one Rh atom on free-standing pristine monolayer 1H-TaS2, at its deepest site / rev-vdW-DF2 / Hirshfeld spin population of Rh, N↑ − N↓: 0.00 μB / total spin moment of the cell: 0 μB
isolated Rh atom on defective free-standing ML 1T-HfSe2 (one V_Se, upper Se sublayer), adatom binding site reached from the lower side / r2SCAN+rVV10 (remark: the spin state depends on the k-mesh) / Hirshfeld spin population of Rh, N↑ − N↓: 0.00 μB / total spin moment of the cell: 1 μB